First-principles data

## Mg14ZrAl (space group Amm2)
r2SCAN meta-GGA results
σ_abs/V for a small spherical nanoparticle in water at λ = 400–700 nm: 9.7 μm²/μm³
σ_abs/V for a small spherical nanoparticle in water at λ = 700–1350 nm: 2.4 μm²/μm³

## CuAg5Au2 (space group Pbam)
r2SCAN meta-GGA results
σ_abs/V for a small spherical nanoparticle in water at λ = 400–700 nm: 41 μm²/μm³
σ_abs/V for a small spherical nanoparticle in water at λ = 700–1350 nm: 0.64 μm²/μm³

## La3Au4Si4 (space group Immm)
r2SCAN meta-GGA results
σ_abs/V for a small spherical nanoparticle in water at λ = 400–700 nm: 16 μm²/μm³
σ_abs/V for a small spherical nanoparticle in water at λ = 700–1350 nm: 6.8 μm²/μm³

## HoAgSn (space group P63mc)
r2SCAN meta-GGA results
σ_abs/V for a small spherical nanoparticle in water at λ = 400–700 nm: 13 μm²/μm³
σ_abs/V for a small spherical nanoparticle in water at λ = 700–1350 nm: 2.7 μm²/μm³

## Ba2Mg2Al15 (space group R-3m)
r2SCAN meta-GGA results
σ_abs/V for a small spherical nanoparticle in water at λ = 400–700 nm: 7.7 μm²/μm³
σ_abs/V for a small spherical nanoparticle in water at λ = 700–1350 nm: 2.2 μm²/μm³

## PtZn2 (space group Immm)
r2SCAN meta-GGA results
σ_abs/V for a small spherical nanoparticle in water at λ = 400–700 nm: 22 μm²/μm³
σ_abs/V for a small spherical nanoparticle in water at λ = 700–1350 nm: 5.4 μm²/μm³

## La2Ir2Cu (space group Immm)
r2SCAN meta-GGA results
σ_abs/V for a small spherical nanoparticle in water at λ = 400–700 nm: 12 μm²/μm³
σ_abs/V for a small spherical nanoparticle in water at λ = 700–1350 nm: 5.8 μm²/μm³

## Bi6O8F (space group R-3)
r2SCAN meta-GGA results
σ_abs/V for a small spherical nanoparticle in water at λ = 400–700 nm: 3.4 μm²/μm³
σ_abs/V for a small spherical nanoparticle in water at λ = 700–1350 nm: 12 μm²/μm³

## NbV2Al4 (space group I4/mmm)
r2SCAN meta-GGA results
σ_abs/V for a small spherical nanoparticle in water at λ = 400–700 nm: 11 μm²/μm³
σ_abs/V for a small spherical nanoparticle in water at λ = 700–1350 nm: 4.0 μm²/μm³

## Zr2Mn3Ni (space group R-3m)
r2SCAN meta-GGA results
σ_abs/V for a small spherical nanoparticle in water at λ = 400–700 nm: 14 μm²/μm³
σ_abs/V for a small spherical nanoparticle in water at λ = 700–1350 nm: 4.4 μm²/μm³

## Ca3Ni6GaB2 (space group R-3m)
r2SCAN meta-GGA results
σ_abs/V for a small spherical nanoparticle in water at λ = 400–700 nm: 24 μm²/μm³
σ_abs/V for a small spherical nanoparticle in water at λ = 700–1350 nm: 5.9 μm²/μm³

## La8P3Se4S (space group R-3m)
r2SCAN+rVV10 results
σ_abs/V for a small spherical nanoparticle in water at λ = 400–700 nm: 9.8 μm²/μm³
σ_abs/V for a small spherical nanoparticle in water at λ = 700–1350 nm: 28 μm²/μm³